r²SCAN+rVV10 on r²SCAN geometries run on ruthenium [P6₃/mmc, #194], decohesion at a (0001) layer of lead atoms substituting for ruthenium, 3.95 Pb per nm² or 1 per 4 primitive cells of the plane, neutral cell, cut between atomic planes 2.13 Å apart (remark: the same calculation in r2SCAN missed its lab check; r2SCAN probably overstates the clean faces' magnetism) finished: relaxed ΔW_sep per Pb atom (bulk-to-surface E_seg, negative if embrittling) = -3.57 eV, relative change in relaxed work of separation with respect to the pure crystal = -34.6 %
PBEsol on rescaled r²SCAN geometries run on molybdenum [Im3̄m, #229], decohesion at a (100) layer of lead atoms substituting for molybdenum, 2.52 Pb per nm² or 1 per 4 primitive cells of the plane, neutral cell, cut between atomic planes 1.58 Å apart (remark: the same calculation in r2SCAN missed its lab check; may be of another magnetic state) finished: relaxed ΔW_sep per Pb atom (bulk-to-surface E_seg, negative if embrittling) = -4.22 eV, relative change in relaxed work of separation with respect to the pure crystal = -24.4 %